First-principles data

[GGA-PBEsol] intermetallic Ru2PtPdNi4 in Pmm2: volume = 12.3 Å³/atom
[SevenNet-l3i5 (machine-learned potential)] Si3C2Ge in Cm: bulk modulus = 113 GPa
[PET-OMAD-S (machine-learned potential)] Al2B2N3As in R3m: bulk modulus = 188 GPa
[GGA-PBEsol] intermetallic TiCr2 in Fd-3m, at 16 GPa: density of states within about 0.2 eV of the Fermi level = 0.520 states/eV per atom
[MACE-MPA-0 (machine-learned potential)] hafnium cobalt nickel silicide (Hf3CoNi2Si3) in P3m1: lowest optical phonon at the zone centre (negative if imaginary) = 56.09 cm⁻¹
[r2SCAN+D3(BJ)] PNO2H6 in C2/m (remark: doubtful: it includes the strain energy of another functional's geometry): energy of formation = 0.40 eV/atom; vs experiment: PNO2H6 (Cmme): formation enthalpy = -180 kcal/mol (298 K)
[GGA-PBEsol] Sc2Hf5ZrN8 in I4/mmm: density of states within about 0.4 eV of the Fermi level = 0.282 states/eV per atom
[GGA-PBEsol] intermetallic CrFe5Al4 in P4/mmm: energy of formation = -0.29 eV/atom
[r2SCAN+D3(BJ)-ATM+SOC] TaWSSe3 in P-3m1: energy of formation = -0.82 eV/atom
[HSE06] KNa4Br5 in Immm: theoretical band gap = 5.26 eV
[r2SCAN+SOC] Hf2CrNi in P4/mmm, on the lattice of Hf2CrPt: density of states within about 0.2 eV of the Fermi level = 1.000 states/eV per atom, largest spin moment on one atom = 2.222 μB, largest orbital moment on one atom, in size = 0.092 μB
[SOGGA] intermetallic AlRu7 in Fm-3m: volume = 13.3 Å³/atom
[vdW-DF-cx] Y2CoWO6 in R-3, on the lattice of Y2CoCrO6: density of states within about 0.2 eV of the Fermi level = 0.641 states/eV per atom, spin polarisation near the Fermi level = -18.93 %, largest spin moment on one atom = 1.682 μB
[GGA-PBEsol] intermetallic Co3Ag4Cu in P2/m, +1.5% biaxial strain in the (001) plane: net moment = 0.63 μB/atom
[mTASK] Ba4Al2Ge2AsP in Pm: hole mass (harmonic mean over directions) = 0.311 m_e
[r²SCAN] KInMo2O8 in P-3m1: mean electron mass = 2.74 m_e